a lone Ag ad-atom on Au(111) was studied in r²SCAN+rVV10, where its shortest distance to an Au atom at the transition state of the lowest-barrier hop equals 2.65 Å, its zTS − z_top(clean) for the lowest-barrier hop equals 2.04 Å, its Bader partial charge at the lowest-barrier hop's transition state equals 0.26 e and its absolute Hirshfeld spin moment of the adatom at the saddle point of the easiest hop equals 0.00 μ_B.

Within PBEsol on HSE06 geometries, a defect pair of vanadium incorporated on the Si sublattice and the C self-interstitial in 4H-SiC (4H polytype, charge 0, spin 1/2, on the quasi-cubic site of Si, about Cs symmetry, nucleus: C with 1 C at 1.34 Å, 2 Si at 1.85 Å and 1 V at 2.04 Å, 2.04 Å from the atom with the most spin) is found to have an isotropic HFCC for ¹³C of -12.5 MHz, an anisotropic ¹³C HFC A_aniso (A∥ = A_iso + 2A_aniso) of 8.15 MHz and a Voronoi spin population of the atom of 0.062 electrons.

Within rev-vdW-DF2 on r²SCAN+rVV10 geometries, the reaction Si-C + HCl → Si-Cl + H-C of one molecule with one Si-C bond in amorphous SiOCN (hydrogen content 11 at.%, cell composition Si40O40N18C10H14) (single reactive Si–C bond (2.03 Å, chosen for low TS energy), attacked Si coordinated to 1 O, 1 N and 2 C, leaving C coordinated to 4 Si, making 99°, 115° and 116° with the bond) (remark: not checked against measurements; the glass is a bond-switching model) is found to have an energy of the molecular precursor state relative to the gas-phase molecule plus the empty glass of -0.55 eV.

Within HSE06-D3(BJ)//r²SCAN+rVV10, the ligand transfer O* + COCl2 → O-COCl* + Cl*, which hands Cl to a top Si atom (originally bonded to 4 O) on amorphous SiO2 with a free OH coverage of 1.4 per nm² (surface unit cell of 1.45 nm²) (remark: not checked against measurements; one patch of a glass that a learned potential made; the site is in a strained three-membered ring; the surface is metastable, as it has a lower form) is found to have an Ea from the adsorbed state of 1.67 eV, an ETS − E_separated reactants of 1.09 eV, a barrier height for the reverse reaction of 2.65 eV and an overall activation energy, taken as the largest climb from any state to a later one of 1.67 eV.

Within RPBE ΔSCF on r²SCAN+rVV10 geometries, a Si atom (bonded to 4 O) of intact adsorbed Si(OEt)4 on clean Al(111) surface (coverage = 0.91/nm2) (remark: its lab check passed, but had no case like this; the hole is probably overscreened in this small cell) is found to have a Si 2p3/2 core-level binding energy relative to EF (calibrated against one experimental peak) of 103.59 eV.

Within harmonic transition-state theory on RPBE//rev-vdW-DF2, the reaction Rh(CH2CHCHCH2)(Cp)* → Rh(cyclo[CCHCHCHCH])(CH2CHCHCH2)* + H* on Rh(111) precovered with 10.2 O per nm² (1.57 nm² cell) (remark: an adsorbate's ring lies on the surface, and has nearly left its metal; only an estimate, as no saddle converged; may be too fast, as any rise to the separated fragments isn't counted; the reactant is unbound in this method, so this means little) is found to have a log10(kf/s⁻¹) at 200 °C of 5.6, a log10(kf/s⁻¹) at 300 °C of 7.0 and a log10(kf/s⁻¹) at 400 °C of 8.0.

Within LAK on r²SCAN geometries, an In atom (bonded to 5 O at 2.07 to 2.25 Å) in amorphous In-Ga oxide (In:Ga = 3:1) (defect-free, quenched sample 7) (remark: such values missed their lab check, which had only other elements; a learned potential made the glass; the sign means little, as η is near 1) is found to have an indium-115 quadrupolar coupling C_Q of 193 MHz.

Within LAK on r²SCAN geometries, an O atom (bonded to 1 In, 1 Ga and 1 Zn; 3.24 Å from the defect) at an O vacancy with one H 3.2 Å away (charge -1; as H on metal; the missing O was bonded to 2 In, 1 Ga and 1 Zn; the metals nearest to the vacant site are Ga at 1.5 Å, In at 1.9 Å, In at 2.1 Å, Ga at 3.7 Å and In at 3.8 Å) in amorphous 4:1:1 indium-gallium-zinc oxide (remark: such values missed their lab check; a learned potential made the glass; it may ionize in a larger cell; metals trap two of the electrons, and in HSE06 such forms are almost never as stable as charge +1; includes a lasting rearrangement of the glass) is found to have a ¹⁷O quadrupolar coupling constant C_Q of 5.18 MHz.

An In atom (bonded to 6 O; 3.45 Å from the defect) at an O vacancy (charge +2; the missing O was bonded to 3 In and 1 Zn; nearest metals In at 2.2 Å, In at 2.4 Å, Zn at 2.7 Å, In at 2.7 Å and Zn at 2.9 Å) in amorphous In-Ga-Zn oxide (In:Ga:Zn = 3:1:1) was studied in LAK on r²SCAN geometries (remark: such values missed their lab check, which had only other elements; a learned potential made the glass), where its indium-115 quadrupolar coupling C_Q equals -119 MHz.

Within r²SCAN on r²SCAN+rVV10 geometries, a C atom (bonded to 2 H and 2 C) of intact adsorbed EtCOOH on TaN(100) (cubic, clean, distorted) (coverage = 0.65/nm2) (remark: the thin slab distorts; the surface is metastable, as it has a lower form; at best metastable, as a reacted form is lower; the hole is probably overscreened in this small cell) is found to have a net Bader charge of the core-ionized carbon atom, core-hole charge included of -1.09 e and a gain in QTAIM electron population of the adsorbate due to the core hole (exaggerates the charge transfer) of 0.50.

Within PBEsol on HSE06 geometries, a La–H defect pair (La_Zr–H_i) in monoclinic ZrO2 (P21/c) (charge -1, spin 1/2, about C1 symmetry, nucleus: Zr with 7 O at 2.14 to 2.23 Å and 1 H at 2.37 Å, with the most spin) (remark: hardly checked against measurements for such a metal; this charge is never the stable one; much of the isotropic part may be the PAW potential's error; the isotropic part is numerically unsure by about 3 MHz; the orbital term is left out, and may be large; the isotropic part lacks core polarization) is found to have a ⁹¹Zr isotropic hyperfine coupling constant of 36.7 MHz.

Within transition-state theory on HSE06-D3(BJ)//r²SCAN+rVV10, the etch step (*Ge)SiH2(OH) + HCl(g) → *GeH + SiH2Cl(OH)(g) (HCl breaking the last Si-Ge back bond) on Ge(111):H (1 H per top Ge) (1.25 nm² supercell) (remark: r2SCAN+rVV10 missed its lab check on barriers) is found to have a decadic logarithm of the barrier-crossing frequency per vacant site in s⁻¹ from the gas at 1 Torr and 25 °C of -15.5, a decadic logarithm of the barrier-crossing frequency per vacant site in s⁻¹ from the gas at 1 Torr and 250 °C of -7.8, a decadic logarithm of the barrier-crossing frequency per vacant site in s⁻¹ from the gas at 1 Torr and 600 °C of -3.6, a log₁₀ of the surface reaction rate constant k (s⁻¹) from the adsorbed state at 25 °C of -10.6, a log₁₀ of the surface reaction rate constant k (s⁻¹) from the adsorbed state at 250 °C of -0.9 and a log₁₀ of the surface reaction rate constant k (s⁻¹) from the adsorbed state at 600 °C of 4.3.

In-substituted Si3Ge (P-4m2, 3.12% of Ge atoms replaced, dopant density 3.8×10²⁰ cm⁻³) (ordered alloy phase, periodic dopants in the neutral charge state, undoped r2SCAN lattice vectors, spin-orbit effects omitted) was studied in HSE06 on r²SCAN geometries (remark: this method missed its lab check), where its computed shift in band-gap energy when the undoped host is given as many holes, balanced by a uniform negative background charge equals -0.011 eV, its optical effective mass m*_opt of the dopant-free host with as many holes and a uniform neutralizing background equals 0.328 mₑ and its unscreened intraband plasma energy ħω_p of the undoped host cell charged with an equal number of holes in jellium equals 1.26 eV.

Within DD-RSH-CAM, vanadium incorporated on the Al sublattice in CuAu-ordered GaAlAs2 (atomically ordered alloy) (remark: less sure for a partly filled d or f shell; this method missed its lab check) is found to have an E(0/−1) - E_VBM of 1.32 eV and an E_CBM - E(0/−1) of 0.69 eV.

A free-standing [100] NW (diameter 1.06 nm) of tetragonal Os2Al3 (I4/mmm) (20-atom Al12Os8 repeat unit, axial transport at 300 K) was studied in r2SCAN meta-GGA (remark: not checked against measurements; magnetic here, unlike the bulk, perhaps spuriously; functionals differ widely on its moments), where its ballistic conductance Gb equals 7.85 G₀, its ballistic Landauer conductance per cross-sectional area G/A equals 0.692 ×10¹⁵ S/m², its (G_bal/A)/(G_bal/A)_bulk equals 1.29, its σ/σ_bulk in the constant relaxation time approximation with τ = τ_bulk equals 0.900 and its percentage of ballistic conductance carried by majority-spin electrons equals 55 %.

Within r²SCAN with semicore states, an O atom (bonded to 3 Ga at 1.87 to 1.92 Å) in amorphous Ga-Zn-O with Ga:Zn = 5:1 (undefected host, quenched structure no. 6) (remark: such values missed their lab check; a learned potential made the glass) is found to have a ¹⁷O quadrupolar coupling constant C_Q of 6.18 MHz.

Sb incorporated on the Hf sublattice (Sb_Hf) in hafnon (HfSiO4) (charge -2, spin 1/2, about D2d symmetry, nucleus: O with 1 Si at 1.61 Å, 1 Hf at 2.13 Å and 1 Sb at 2.25 Å, 2.25 Å from the atom with the most spin, mean of 4 alike) was studied in r²SCAN on HSE06 geometries (remark: this charge is never the stable one), where its ¹⁷O CQ equals -2.86 MHz and its Voronoi spin population of the atom equals 0.018 electrons.

A La–La defect pair (La_Hf–La_Hf) in monoclinic HfO2 (charge -1, spin 1/2, about C1 symmetry, nucleus: O with 2 Hf at 2.08 to 2.12 Å and 2 La at 2.38 to 2.39 Å, 2.52 Å from the atom with the most spin) was studied in PBEsol on HSE06 geometries (remark: this charge is never the stable one), where its ¹⁷O isotropic hyperfine coupling constant equals -4.49 MHz, its axial component of the ¹⁷O hyperfine tensor, (A∥ − A_iso)/2 equals -10.2 MHz and its Voronoi spin population of the atom equals 0.062 electrons.

Within r2SCAN meta-GGA, magnesium impurity atoms dissolved in hexagonal HfB2 (P6/mmm) (chemical-potential range limited by precipitation of the pure elements or by vacancies forming spontaneously, without other compounds as competing phases) (remark: this method missed its lab check; may not be converged with the cell's size; this route is in doubt) is found to have an activation energy for Hf-vacancy-mediated diffusion at equilibrium under Hf-rich conditions, referenced to the most stable site of 10.79 eV and a B-rich equilibrium activation enthalpy of diffusion via V_Hf, with its most stable site as the zero of energy of 7.58 eV.

rock salt AlN with Be on 12.5% of the cation sites and Zr on 12.5% of the cation sites (stress-free, one quasi-random Al36Be6Zr6N48 cell) was studied in DFT (PBEsol) (remark: the same calculation in r2SCAN+rVV10 missed its lab check), where its total energy difference with respect to the wurtzite phase equals 163.9 meV per formula unit.

Within ωB97M-V//ωB97X-D3(BJ), the gas-phase protolysis MoCl2F4 + HCl → MoCl3F3 + HF (remark: this method missed its lab check on transition metals' reaction enthalpies) is found to have an enthalpy of reaction at 298 K of 28.1 kJ/mol, a reaction Gibbs energy ΔrG at 100 °C and 1 bar of 29.1 kJ/mol, a reaction Gibbs energy ΔrG at 200 °C and 1 bar of 29.5 kJ/mol, a reaction Gibbs energy ΔrG at 300 °C and 1 bar of 29.9 kJ/mol and a reaction Gibbs energy ΔrG at 400 °C and 1 bar of 30.3 kJ/mol.

Within HSE06 hybrid DFT, a Mg–H defect pair (Mg_Al–H_i) in 2H-AlN (charge +1, spin 1/2, about Cs symmetry, nucleus: N with 4 Al at 1.88 to 1.90 Å, 2.93 Å from the atom with the most spin) is found to have a ¹⁴N principal hyperfine coupling constant (smallest in magnitude) of -1.06 MHz, an intermediate-magnitude principal value of the ¹⁴N hyperfine tensor of -1.09 MHz, a largest-magnitude principal component of the nitrogen-14 hyperfine interaction of 9.59 MHz and a core spin-polarisation contribution to the ¹⁴N Fermi contact term of -3.45 MHz.

Within RPBE//rev-vdW-DF2, *Si3H8 + *I → *SiH3SiH2SiH2 + *HI over Si-terminated HfSi(210) (cell axes b < c < a) (remark: an adsorbate has partly split) is found to have an activation energy relative to the separately adsorbed reactants of 1.17 eV.

Within ωB97X-D3(BJ), gas-phase NH3 activation by RuH2(PF3)3 through oxidative addition to yield RuH3(NH2)(PF3)3 is found to have a Ru Hirshfeld charge (first reactant) of 0.06 e, a separation between the N and H atoms of the second reactant's reacting bond of 1.01 Å, a BO_Mayer(N–H) of the reacting bond in reactant 2 of 1.00 and a Hirshfeld partial charge on the N atom of the second reactant of -0.33 e.